Calculated properties

H3LiOS (No. 12) by r²SCAN (remark: doubtful: it includes the strain energy of another functional's geometry) → E_form -0.86 eV atom⁻¹
LuGaTe3 (Cmc21) by PET-MAD-S 1.6+D3(BJ) (machine-learned potential) → atomic volume 32.6 Å^3/atom
AlGa3N3Sb (No. 8), biaxially strained by -2.4% in the (001) plane by PET-OMat-S (machine-learned potential) → strain energy 8.923 meV/atom, average of the two in-plane principal stresses (tension taken as positive) -4.027 GPa
Y3Te2Se (P-3m1) by LDA → density of states N(E) averaged over approximately EF ± 0.2 eV 0.581 states/eV per atom